DFT results

Formula & Space group & Functional & Result \\
\hline
VAu3Al & P-1 & r²SCAN & average partial charge on vanadium by Bader partitioning 1.10 e; average partial charge on gold by Bader partitioning -1.02 e; average partial charge on aluminum by Bader partitioning 1.97 e \\
Al$_5$Br$_2$La$_4$ & Cmmm & r²SCAN & interband part of Im ε(ω) at a photon energy of 0.5 eV 33; interband part of Im ε(ω) at a photon energy of 0.75 eV 29; interband part of Im ε(ω) at a photon energy of 1 eV 22; interband part of Im ε(ω) at a photon energy of 1.25 eV 16; interband part of Im ε(ω) at a photon energy of 1.5 eV 16; interband part of Im ε(ω) at a photon energy of 2 eV 13 \\
B$_2$CaO$_6$Ru & R$\bar{3}$ & r²SCAN & V$_{zz}$(Ca) -2.49 ×10²¹ V/m²; calcium electric field gradient (EFG) asymmetry parameter 0.02; magnitude of the Ca quadrupole coupling constant 2.46 MHz; highest NQR transition frequency for Ca 0.526 MHz; V$_{zz}$(Ru) 22.1 ×10²¹ V/m²; ruthenium electric field gradient (EFG) asymmetry parameter 0.16 \\
Sr3Pd2In9 & Immm & r²SCAN & ratio of absorption cross-section to particle volume for a small sphere suspended in water at wavelengths of 400 to 700 nm 16 μm²/μm³; ratio of absorption cross-section to particle volume for a small sphere suspended in water at wavelengths of 700 to 1350 nm 4.4 μm²/μm³ \\
CsZnCmS$_3$ & Cmcm & r²SCAN+rVV10 shifted to the HSE06 gap & static refractive index n(0) 2.20; electronic part of the relative permittivity (ε$_{el}$) 4.85; refractive index at 589 nm 2.30; static electronic birefringence 0.118; birefringence at 589 nm 0.144; Abbe number 17 \\
sodium yttrium oxide & C2/c & GW (G0W0 from r²SCAN) & calculated E$_g$^dir 6.82 eV; spectral weight of the quasiparticle peak at the VBM 0.77; quasiparticle weight at the conduction band minimum 0.85; calculated E$_g$ (with SOC) 6.80 eV; calculated lowest direct energy gap with spin–orbit effects 6.80 eV \\
CoV$_{12}$ & R$\bar{3}$m & r²SCAN & Curie temperature (Tc) 283 K; mean-field critical temperature 595 K; Curie–Weiss temperature -590 K \\
Ba2Pd6SnSb & C2/m & r²SCAN & Re ε$_r$ at 633 nm wavelength 0.55; imaginary permittivity ε″ at 633 nm 17 \\